Simulation summary

Within a calculation of the electrons' pair interaction (RPA screening on LDA's bands, with Morel-Anderson retardation), intermetallic Y₂MgCu₂ (space group P4/mbm) is found to have a Coulomb pseudopotential μ* for a phonon energy of 25 meV of 0.14.